Simulation summary

formula  space group  case  method  remark  result  measured
RbAlH<sub>4</sub>  I-4m2  -  DFT-PBEsol  -  bulk modulus K 11 GPa  -
K<sub>2</sub>Sn<sub>2</sub>AsSb  P3m1  uniaxially strained by +2% along [1-100]  PW91  doubtful: the gap is so narrow that the bands may be inverted  conduction-band effective mass 0.24 m0  -
Er<sub>3</sub>PrFe<sub>14</sub>Si<sub>6</sub>  P6/mmm  -  DFT-PBE  -  cell volume per atom 14.3 Å3/atom  -
ordered GaP<sub>0.8</sub>As<sub>0.2</sub>  I-4m2  -  SevenNet-0 (machine-learned potential)  -  arithmetic mean of the Voigt and Reuss shear moduli 28.66 GPa; E<sub>VRH</sub> 75.68 GPa; C<sub>11</sub> 109.5 GPa; C<sub>12</sub> 43.43 GPa; C<sub>13</sub> 55.31 GPa; C<sub>33</sub> 104.3 GPa  -
zinc-blende ZnS  F-43m  -  revTPSS  doubtful: it includes the strain energy of another functional's geometry  enthalpy of formation -0.74 eV atom⁻¹  formation enthalpy = -201 kJ/mol, or -1.04 eV/atom (sphalerite, 298 K)
MgGeO2  Cmc21  -  HSE06@PBE  -  calculated energy gap 2.74 eV  -
ordered In<sub>0.125</sub>Ga<sub>0.875</sub>Sb  P3m1  -  DFT (LDA)  -  cell volume per atom 28.5 Å3/atom  -
AlB<sub>3</sub>N<sub>4</sub>  Pm  under +1.8% shear between [100] and [010]  DFT-PBEsol  -  conduction-band effective mass 0.62 m0  -
anti-Ruddlesden-Popper Ca4Sb2O  I4/mmm  -  DFT-PBEsol  -  calculated direct gap E<sub>g</sub>,dir 1.181 eV  -
SiZrO<sub>4</sub>  P2<sub>1</sub>/c  3 GPa  rigid-ion Morse (force field)  -  enthalpy difference with respect to the P-4m2 structure -506.0 meV/atom  -
ScTaMo<sub>2</sub>  P2/m  -  PET-OMAD-S (machine-learned potential)  -  arithmetic mean of the Voigt and Reuss shear moduli 53.99 GPa; E<sub>VRH</sub> 146.0 GPa; Voigt-Reuss-Hill Poisson ratio ν<sub>VRH</sub> 0.352; longitudinal acoustic velocity (polycrystalline average) 4.787 km/s; polycrystalline transverse sound velocity 2.286 km/s; Θ<sub>D</sub> (elastic) 298.9 K  -
YAlN<sub>2</sub>  R-3m  -  MACE-MPA-0 (machine-learned potential)  -  C<sub>44</sub> 102.0 GPa; Voigt-Reuss-Hill Poisson ratio ν<sub>VRH</sub> 0.290; longitudinal acoustic velocity (polycrystalline average) 7.692 km/s; polycrystalline transverse sound velocity 4.185 km/s; Θ<sub>D</sub> (elastic) 616.2 K  -
RbGeBr<sub>2</sub>I  P4/mmm  2 GPa  PBE+D3(BJ)-ATM  -  cell volume per atom 32.9 Å3/atom  -
rhombohedral graphite (C)  R-3m  input structure in space group C2/m  GFN1-xTB (tight binding)  -  bulk modulus K 181 GPa  C (diamond, Fd-3m): bulk modulus = 442 GPa (isothermal)
LuAgZnP<sub>2</sub>  P3m1  uniaxially strained by +2% along [0001]  DFT-PBEsol  -  energy difference ΔE with respect to the unstrained lattice 2.577 meV/atom; uniaxial stress (+ tensile, − compressive) 2.315 GPa  -
Zn3SeTe2  C222  -  vdW-DF-C09  -  orientationally averaged effective hole mass (harmonic average) 0.202 m0; energy relative to the I-4m2 ordering 0.041 meV/atom  -
GaVC2  P3m1  +3.6% biaxial strain in the (0001) plane  DFT-PBEsol  doubtful  minimum first-shell coordination distance d<sub>min</sub> of Ga 2.037 angstrom; d<sub>max</sub> from Ga to its first coordination shell 2.161 angstrom; lattice strain perpendicular to the (0001) planes -4.415 %  -
VNbCN  R3m  -  PET-OMat-S (machine-learned potential)  -  enthalpy of formation -0.74 eV atom⁻¹  -
orthorhombic Ni<sub>2</sub>Ge  -  -  DFT-PBE  -  d<sub>max</sub> from Ni to its first coordination shell 2.818 angstrom  -
TiReSe<sub>4</sub>  P-6m2  -  vdW-DF-cx  -  DOS near E<sub>F</sub> (about ±0.2 eV) 0.721 states/eV per atom; largest local spin magnetic moment μ<sub>spin</sub> 0.001 μB  -
CaSn2O5  Cmcm  -  rigid-ion Morse (force field)  -  cell volume per atom 14.2 Å3/atom  -
BaSrRu<sub>2</sub>O<sub>6</sub>  P4/mmm  under biaxial strain of -4.5% in the (001) plane  SevenNet-l3i5 (machine-learned potential)  -  energy difference ΔE with respect to the unstrained lattice 44.49 meV/atom; average in-plane normal stress (+ tensile, − compressive) -11.94 GPa  -
AuPdSn<sub>2</sub>  P-3m1  keeping the AuInSn<sub>2</sub> lattice  DFT-PBEsol  -  DOS near E<sub>F</sub> (about ±0.2 eV) 0.464 states/eV per atom; ⟨v<sub>F</sub>⟩ 7.943 10⁵ m/s  -
GaBN<sub>2</sub>  P3m1  -  DFT (LDA)  -  conduction-band effective mass 0.40 m0  -